First-principles data

| Crystal | Case | Method | Remark | Segregation energy from an interstitial site in bulk Ru (negative if bound) [eV] |
|---|---|---|---|---|
| interfacial H at coincident Ru(0001)/TaN(0001) (WC type, N-terminated) | energetically preferred interstitial site, solute coverage of one atom per 1.01 nm², surface unit cells matched 16:13, relative rotation 13.9°, 2.2% and 2.2% strain on TaN | r2SCAN meta-GGA | not checked against measurements; an idealized interface, with no sites tried inside the TaN | 0.03 |